First-principles data

Compound & Space group & System & Theory & Remark & Theoretical electronic band gap [eV] & experiment \\
\hline
tetragonal PtS & - & - & hybrid DFT (HSE06) & - & 1.66 & optical gap = 0.8 eV (298 K) \\
orthorhombic Co$_{2}$CS & Pmn2$_{1}$, #31 & (010) in-plane biaxial strain of -1.5% & DFT (r2SCAN) & - & 0.00 & - \\
K2PtCl6-type Rb$_{2}$HfCl$_{6}$ & - & - & WC & - & 4.10 & - \\
PbI$_{2}$ & - & atomically thin sheet, +1% in-plane biaxial strain & PBE0@PBE & - & 3.90 & - \\
hexagonal W$_{2}$MoN$_{3}$ & P$\bar{6}$m2, #187 & -3% [1$\bar{1}$00] uniaxial strain, lateral dimensions fixed & DFT (PBE) & - & 0.00 & - \\
Ge3HfO8 & Immm & -1.5% uniaxial strain along [010] & HSE06@PBE & - & 3.48 & - \\
monoclinic GaAlNP & Pm, #6 & +2.25% [010]/[100] shear strain & DFT (PBE) & - & 0.00 & - \\
alpha-PbO2-type ZnF$_{2}$ & - & - & HSE06@PBE & - & 6.19 & ZnF2 (P42/mnm): band gap = 7.0 eV \\
NiAs-type AlP & P63/mmc & - & WC & - & 0.00 & AlP (zincblende, F-43m): band gap = 2.45 eV (298 K, indirect) \\
rhombohedral YAlO$_{3}$ & R$\bar{3}$, #148 & at 4.5 gigapascals & DFT (PBEsol) & - & 4.75 & - \\
cubic PbF$_{2}$ & Fm$\bar{3}$m, #225 & - & PW91 & - & 4.43 & band gap = 5.0 eV (CaF2 type, approximate) \\
CrMoN2 & P-3m1 & P-3m1 order with 62% unlike pairs & DFT (PBE) & doubtful & 0.00 & - \\